Relaxed structures from a DFT study of SiHI2 adsorbed on Co/Si-terminated CoSi(100) precovered with 2.6 acac per nm²

They can include metastable forms and reference structures, such as a clean host or a free molecule. Learned potentials proposed many of the starting structures, and made any amorphous part.

A slab (C20Co64H29I2O8Si65), relaxed in rev-vdW-DF2 with the first 64 atoms held:
188
Lattice="12.4992 0 0 0 12.4992 0 0 0 25" pbc="T T F"
Co 0 2.219 6
Co 6.25 2.219 6
Co 3.125 5.344 6
Co 9.374 5.344 6
Co 0 8.469 6
Co 6.25 8.469 6
Co 3.125 11.594 6
Co 9.374 11.594 6
Si 0.983 0 6.055
Si 7.232 0 6.055
Si 4.107 3.125 6.055
Si 10.357 3.125 6.055
Si 0.983 6.25 6.055
Si 7.232 6.25 6.055
Si 4.107 9.374 6.055
Si 10.357 9.374 6.055
Si 4.687 0.58 6.874
Si 10.937 0.58 6.874
Co 2.468 1.562 6.929
Co 8.718 1.562 6.929
Si 1.562 3.704 6.874
Si 7.812 3.704 6.874
Co 5.593 4.687 6.929
Co 11.842 4.687 6.929
Si 4.687 6.829 6.874
Si 10.937 6.829 6.874
Co 2.468 7.812 6.929
Co 8.718 7.812 6.929
Si 1.562 9.954 6.874
Si 7.812 9.954 6.874
Co 5.593 10.937 6.929
Co 11.842 10.937 6.929
Co 4.687 2.468 8.21
Co 10.937 2.468 8.21
Co 1.562 5.593 8.21
Co 7.812 5.593 8.21
Co 4.687 8.718 8.21
Co 10.937 8.718 8.21
Co 1.562 11.842 8.21
Co 7.812 11.842 8.21
Si 0.58 1.562 8.264
Si 6.829 1.562 8.264
Si 3.704 4.687 8.264
Si 9.954 4.687 8.264
Si 0.58 7.812 8.264
Si 6.829 7.812 8.264
Si 3.704 10.937 8.264
Si 9.954 10.937 8.264
Co 5.344 0 9.139
Co 11.594 0 9.139
Si 3.125 0.983 9.084
Si 9.374 0.983 9.084
Co 2.219 3.125 9.139
Co 8.469 3.125 9.139
Si 0 4.107 9.084
Si 6.25 4.107 9.084
Co 5.344 6.25 9.139
Co 11.594 6.25 9.139
Si 3.125 7.232 9.084
Si 9.374 7.232 9.084
Co 2.219 9.374 9.139
Co 8.469 9.374 9.139
Si 0 10.357 9.084
Si 6.25 10.357 9.084
Co 6.266 2.225 10.422
Co 12.49 2.213 10.434
Co 3.148 5.362 10.413
Co 9.383 5.356 10.412
Co 0.021 8.464 10.418
Co 6.264 8.474 10.408
Co 3.142 11.593 10.413
Co 9.388 11.609 10.429
Si 7.231 0.008 10.476
Si 4.113 3.121 10.479
Si 10.346 3.098 10.548
Si 0.988 6.24 10.503
Si 7.235 6.272 10.474
Si 4.102 9.356 10.491
Si 10.36 9.369 10.486
Si 0.986 12.49 10.493
Si 4.698 0.541 11.321
Si 10.949 0.586 11.298
Co 2.471 1.546 11.315
Si 1.601 3.669 11.322
Si 7.813 3.7 11.298
Co 5.589 4.673 11.322
Si 4.715 6.803 11.304
Si 10.943 6.83 11.275
Co 8.732 7.807 11.342
Si 1.575 9.935 11.319
Si 7.82 9.917 11.323
Co 5.591 10.898 11.317
Co 11.867 10.899 11.288
Co 8.729 1.54 11.382
Co 11.863 4.601 11.37
Co 2.487 7.782 11.402
Co 4.731 2.451 12.575
Co 1.635 5.56 12.571
Co 7.84 5.642 12.55
Co 4.718 8.671 12.589
Co 10.981 8.751 12.6
Co 1.616 11.841 12.598
Co 7.803 11.82 12.552
Si 9.929 4.776 12.723
Si 0.616 1.536 12.825
Co 10.946 2.429 12.821
Si 0.6 7.822 12.8
Si 3.712 10.853 12.806
Si 9.967 10.907 12.769
Si 6.835 1.539 12.86
Si 3.744 4.637 12.895
Si 6.862 7.787 12.873
Co 11.633 6.223 13.286
Co 11.588 12.422 13.337
Si 9.409 0.749 13.528
Si 3.212 0.885 13.511
Co 2.289 2.959 13.518
Co 8.476 3.13 13.454
Si 0.162 4.074 13.536
Si 6.357 4.052 13.457
Co 5.434 6.126 13.489
Co 2.154 9.301 13.527
Co 8.506 9.273 13.49
Si 6.313 10.246 13.487
Co 5.361 12.352 13.452
Si 3.34 7.084 13.63
Si 9.536 7.194 13.642
Si 0.046 10.312 13.553
C 11.031 2.851 14.92
O 3.99 0.359 15.067
O 11.888 3.998 15.058
O 8.913 0.92 15.172
C 9.628 3.224 15.209
O 2.807 7.203 15.245
C 1.789 8.155 15.232
O 9.387 6.746 15.333
O 8.845 9.866 15.287
C 8.595 2.272 15.364
O 2.207 3.008 15.441
H 0.299 6.592 15.36
O 12.494 10.505 15.387
H 11.173 0.757 15.63
H 0.209 1.687 15.603
H 9.47 4.226 15.614
Si 5.877 6.364 15.64
C 2.166 9.52 15.602
C 11.63 1.745 15.791
H 12.179 8.21 15.848
C 0.55 7.548 15.853
H 6.513 2.105 15.955
H 3.166 9.65 16.028
C 1.181 10.471 15.954
H 7.229 5.992 16.158
C 4.284 0.802 16.301
C 7.466 2.504 16.326
H 6.188 12.308 16.299
H 1.537 0.004 16.411
C 9.336 9.683 16.431
H 7.335 3.578 16.522
C 9.756 7.16 16.534
I 5.874 8.794 16.549
C 2.567 2.692 16.601
H 9.239 11.808 16.743
H 11.476 2.01 16.856
H 0.817 7.303 16.899
C 1.432 11.545 16.949
C 3.64 1.803 16.974
H 10.94 5.425 16.951
C 9.778 8.451 17.005
C 5.327 12.463 16.97
H 4.91 11.464 17.181
H 7.697 2.002 17.284
C 9.404 10.896 17.328
H 1.229 4.169 17.405
C 10.159 6.032 17.438
H 2.337 11.366 17.542
I 4.599 5.298 17.559
H 9.29 5.375 17.608
H 0.557 11.649 17.609
C 1.737 3.254 17.733
H 5.67 0.413 17.909
H 10.371 10.943 17.851
H 3.948 1.905 18.017
H 0.97 2.509 18.006
H 10.132 8.547 18.032
H 8.617 10.813 18.098
H 10.519 6.394 18.408
H 2.342 3.451 18.627

A slab (C20Co64H29I2O8Si65), relaxed in rev-vdW-DF2 with the first 64 atoms held:
188
Lattice="12.4992 0 0 0 12.4992 0 0 0 25" pbc="T T F"
Co 0 2.219 6
Co 6.25 2.219 6
Co 3.125 5.344 6
Co 9.374 5.344 6
Co 0 8.469 6
Co 6.25 8.469 6
Co 3.125 11.594 6
Co 9.374 11.594 6
Si 0.983 0 6.055
Si 7.232 0 6.055
Si 4.107 3.125 6.055
Si 10.357 3.125 6.055
Si 0.983 6.25 6.055
Si 7.232 6.25 6.055
Si 4.107 9.374 6.055
Si 10.357 9.374 6.055
Si 4.687 0.58 6.874
Si 10.937 0.58 6.874
Co 2.468 1.562 6.929
Co 8.718 1.562 6.929
Si 1.562 3.704 6.874
Si 7.812 3.704 6.874
Co 5.593 4.687 6.929
Co 11.842 4.687 6.929
Si 4.687 6.829 6.874
Si 10.937 6.829 6.874
Co 2.468 7.812 6.929
Co 8.718 7.812 6.929
Si 1.562 9.954 6.874
Si 7.812 9.954 6.874
Co 5.593 10.937 6.929
Co 11.842 10.937 6.929
Co 4.687 2.468 8.21
Co 10.937 2.468 8.21
Co 1.562 5.593 8.21
Co 7.812 5.593 8.21
Co 4.687 8.718 8.21
Co 10.937 8.718 8.21
Co 1.562 11.842 8.21
Co 7.812 11.842 8.21
Si 0.58 1.562 8.264
Si 6.829 1.562 8.264
Si 3.704 4.687 8.264
Si 9.954 4.687 8.264
Si 0.58 7.812 8.264
Si 6.829 7.812 8.264
Si 3.704 10.937 8.264
Si 9.954 10.937 8.264
Co 5.344 0 9.139
Co 11.594 0 9.139
Si 3.125 0.983 9.084
Si 9.374 0.983 9.084
Co 2.219 3.125 9.139
Co 8.469 3.125 9.139
Si 0 4.107 9.084
Si 6.25 4.107 9.084
Co 5.344 6.25 9.139
Co 11.594 6.25 9.139
Si 3.125 7.232 9.084
Si 9.374 7.232 9.084
Co 2.219 9.374 9.139
Co 8.469 9.374 9.139
Si 0 10.357 9.084
Si 6.25 10.357 9.084
Co 6.262 2.225 10.425
Co 12.491 2.211 10.438
Co 3.137 5.342 10.411
Co 9.376 5.357 10.415
Co 0.014 8.462 10.429
Co 6.276 8.48 10.411
Co 3.146 11.598 10.418
Co 9.397 11.608 10.424
Si 7.237 0.015 10.469
Si 4.108 3.11 10.494
Si 10.347 3.098 10.549
Si 0.979 6.232 10.492
Si 7.235 6.272 10.477
Si 4.113 9.371 10.463
Si 10.363 9.36 10.499
Si 0.984 12.484 10.491
Si 4.704 0.549 11.329
Si 10.955 0.586 11.302
Co 2.477 1.524 11.349
Si 1.594 3.676 11.31
Si 7.806 3.699 11.304
Co 5.583 4.674 11.328
Si 4.714 6.808 11.286
Si 10.94 6.834 11.293
Co 2.485 7.785 11.316
Si 1.589 9.909 11.325
Si 7.842 9.921 11.311
Co 5.585 10.923 11.31
Co 11.87 10.877 11.318
Co 8.737 1.544 11.385
Co 11.859 4.611 11.372
Co 8.739 7.806 11.352
Co 7.822 11.826 12.533
Co 4.716 2.433 12.603
Co 1.614 5.596 12.594
Co 7.814 5.639 12.563
Co 4.737 8.703 12.551
Co 10.992 8.758 12.645
Co 1.599 11.794 12.571
Si 9.902 4.779 12.711
Si 0.607 1.531 12.812
Si 6.836 1.535 12.837
Co 10.941 2.461 12.838
Si 0.594 7.798 12.814
Si 3.702 10.877 12.814
Si 9.955 10.898 12.774
Si 3.736 4.616 12.858
Si 6.856 7.767 12.873
Co 11.608 6.216 13.314
Co 11.603 12.418 13.316
Si 3.262 7.099 13.417
Si 6.322 10.247 13.399
Si 9.439 0.753 13.527
Co 2.248 3.011 13.469
Co 8.451 3.128 13.47
Si 0.161 4.068 13.522
Si 6.329 4.055 13.475
Co 5.369 6.136 13.504
Co 2.28 9.169 13.522
Co 8.476 9.27 13.502
Co 5.376 12.337 13.502
Si 3.203 0.866 13.592
Si 0.114 10.309 13.592
Si 9.518 7.203 13.677
C 11 2.951 14.918
O 11.836 4.128 15.023
O 8.965 0.902 15.174
C 9.583 3.257 15.223
O 12.229 10.848 15.254
C 8.6 2.245 15.374
O 2.245 2.951 15.412
O 9.381 6.746 15.367
O 1.948 9.29 15.389
O 8.473 9.766 15.362
O 5.295 12.418 15.417
H 0.136 1.663 15.531
C 3.044 0.707 15.562
H 9.376 4.241 15.653
Si 5.734 6.35 15.665
H 0.907 6.614 15.718
C 11.613 1.907 15.839
H 2.316 12.385 15.766
H 11.018 0.993 15.853
H 6.563 1.899 16.003
C 4.349 0.242 16.162
C 2.472 1.975 16.154
H 7.095 6.199 16.268
H 2.56 6.884 16.307
C 1.306 8.632 16.267
C 7.475 2.396 16.355
H 7.253 3.455 16.544
C 1.511 7.169 16.464
C 12.212 10.473 16.529
C 9.633 7.165 16.595
I 5.167 8.671 16.631
C 8.702 9.545 16.578
H 11.641 2.328 16.863
H 11.086 5.627 16.924
H 10.499 11.708 16.936
C 0.345 9.355 17.029
H 8.15 11.576 17.014
C 9.334 8.393 17.14
H 7.771 1.926 17.312
I 4.555 4.853 17.402
C 11.43 11.382 17.418
C 10.244 6.098 17.456
H 1.19 6.846 17.465
C 8.22 10.612 17.537
C 4.577 0.13 17.639
C 2.084 2.09 17.599
H 9.5 5.306 17.645
H 12.026 12.29 17.616
H 1.403 2.94 17.723
H 5.427 11.961 17.822
H 7.211 10.319 17.869
H 4.827 1.124 18.048
H 1.613 1.161 17.954
H 0.065 9.006 18.024
H 2.971 2.273 18.224
H 9.551 8.473 18.207
H 3.684 12.261 18.163
H 10.58 6.495 18.422
H 8.852 10.694 18.431
H 11.217 10.903 18.381

A slab (C20Co64H29I2O8Si65), relaxed in rev-vdW-DF2 with the first 64 atoms held:
188
Lattice="12.4992 0 0 0 12.4992 0 0 0 25" pbc="T T F"
Co 0 2.219 6
Co 6.25 2.219 6
Co 3.125 5.344 6
Co 9.374 5.344 6
Co 0 8.469 6
Co 6.25 8.469 6
Co 3.125 11.594 6
Co 9.374 11.594 6
Si 0.983 0 6.055
Si 7.232 0 6.055
Si 4.107 3.125 6.055
Si 10.357 3.125 6.055
Si 0.983 6.25 6.055
Si 7.232 6.25 6.055
Si 4.107 9.374 6.055
Si 10.357 9.374 6.055
Si 4.687 0.58 6.874
Si 10.937 0.58 6.874
Co 2.468 1.562 6.929
Co 8.718 1.562 6.929
Si 1.562 3.704 6.874
Si 7.812 3.704 6.874
Co 5.593 4.687 6.929
Co 11.842 4.687 6.929
Si 4.687 6.829 6.874
Si 10.937 6.829 6.874
Co 2.468 7.812 6.929
Co 8.718 7.812 6.929
Si 1.562 9.954 6.874
Si 7.812 9.954 6.874
Co 5.593 10.937 6.929
Co 11.842 10.937 6.929
Co 4.687 2.468 8.21
Co 10.937 2.468 8.21
Co 1.562 5.593 8.21
Co 7.812 5.593 8.21
Co 4.687 8.718 8.21
Co 10.937 8.718 8.21
Co 1.562 11.842 8.21
Co 7.812 11.842 8.21
Si 0.58 1.562 8.264
Si 6.829 1.562 8.264
Si 3.704 4.687 8.264
Si 9.954 4.687 8.264
Si 0.58 7.812 8.264
Si 6.829 7.812 8.264
Si 3.704 10.937 8.264
Si 9.954 10.937 8.264
Co 5.344 0 9.139
Co 11.594 0 9.139
Si 3.125 0.983 9.084
Si 9.374 0.983 9.084
Co 2.219 3.125 9.139
Co 8.469 3.125 9.139
Si 0 4.107 9.084
Si 6.25 4.107 9.084
Co 5.344 6.25 9.139
Co 11.594 6.25 9.139
Si 3.125 7.232 9.084
Si 9.374 7.232 9.084
Co 2.219 9.374 9.139
Co 8.469 9.374 9.139
Si 0 10.357 9.084
Si 6.25 10.357 9.084
Co 6.264 2.224 10.423
Co 12.493 2.21 10.431
Co 3.149 5.364 10.412
Co 9.38 5.353 10.412
Co 0.02 8.463 10.416
Co 6.262 8.48 10.412
Co 3.145 11.599 10.417
Co 9.393 11.608 10.422
Si 7.231 0.009 10.47
Si 4.11 3.115 10.49
Si 10.348 3.096 10.547
Si 0.987 6.244 10.495
Si 7.234 6.27 10.476
Si 4.1 9.365 10.499
Si 10.36 9.365 10.483
Si 0.989 12.489 10.493
Si 4.702 0.542 11.335
Si 10.952 0.586 11.292
Co 2.484 1.528 11.341
Si 1.594 3.675 11.306
Si 7.814 3.695 11.302
Co 5.59 4.671 11.326
Si 4.717 6.809 11.303
Si 10.939 6.825 11.275
Co 8.731 7.803 11.343
Si 1.577 9.931 11.322
Si 7.83 9.915 11.312
Co 5.579 10.912 11.334
Co 11.861 10.896 11.282
Co 8.738 1.539 11.374
Co 11.857 4.603 11.367
Co 2.486 7.79 11.399
Co 7.816 11.814 12.53
Co 4.729 2.444 12.592
Co 1.629 5.582 12.559
Co 7.836 5.632 12.554
Co 4.713 8.678 12.598
Co 10.975 8.746 12.598
Co 1.601 11.819 12.582
Si 9.926 4.768 12.73
Si 0.627 1.53 12.815
Si 6.842 1.538 12.826
Co 10.952 2.421 12.828
Si 0.593 7.817 12.785
Si 9.972 10.9 12.773
Si 3.742 4.658 12.865
Si 6.863 7.773 12.876
Si 3.7 10.875 12.879
Co 11.627 6.221 13.288
Co 11.597 12.423 13.327
Co 2.267 3.021 13.449
Si 6.327 10.225 13.442
Si 9.418 0.737 13.514
Co 8.476 3.117 13.463
Si 6.354 4.044 13.468
Si 0.167 4.078 13.53
Co 5.433 6.126 13.494
Co 8.502 9.266 13.488
Si 0.037 10.312 13.546
Co 5.388 12.334 13.5
Si 3.228 0.892 13.598
Si 3.338 7.087 13.622
Si 9.528 7.187 13.647
Co 2.131 9.294 13.553
C 11.05 2.828 14.924
O 11.91 3.973 15.061
O 8.928 0.889 15.157
C 9.643 3.196 15.215
O 2.8 7.2 15.24
C 1.759 8.122 15.205
H 0.321 6.51 15.324
O 9.357 6.737 15.34
O 8.789 9.844 15.296
C 8.612 2.24 15.365
O 2.284 3.032 15.385
O 12.404 10.45 15.409
O 5.356 12.474 15.406
H 0.186 1.554 15.543
C 3.127 0.812 15.582
H 9.482 4.194 15.63
C 2.088 9.51 15.602
Si 5.82 6.352 15.657
H 11.082 0.787 15.762
C 11.638 1.734 15.817
C 0.53 7.478 15.816
H 12.134 8.106 15.796
H 2.415 12.49 15.818
H 6.56 1.996 15.985
H 3.054 9.624 16.109
C 1.009 10.31 16.076
C 4.449 0.373 16.164
C 2.54 2.085 16.151
H 7.158 6.003 16.23
C 7.493 2.443 16.345
C 9.255 9.664 16.449
H 7.324 3.512 16.536
C 9.726 7.15 16.541
I 5.751 8.777 16.62
H 9.067 11.778 16.775
H 11.61 2.089 16.866
H 10.938 5.432 16.949
H 0.791 7.24 16.866
C 9.726 8.44 17.019
H 7.761 1.954 17.301
C 10.147 6.023 17.438
C 9.259 10.87 17.358
C 1.036 10.961 17.421
H 0.524 11.934 17.404
I 4.479 5.119 17.455
C 4.752 0.39 17.632
C 2.173 2.245 17.598
H 9.289 5.351 17.604
H 1.446 3.06 17.691
H 2.059 11.051 17.81
H 5.622 12.251 17.826
H 5 1.421 17.942
H 10.216 10.954 17.898
H 1.765 1.313 18.014
H 10.067 8.534 18.051
H 0.477 10.312 18.12
H 8.465 10.747 18.115
H 3.895 0.062 18.236
H 3.061 2.518 18.188
H 10.5 6.385 18.411
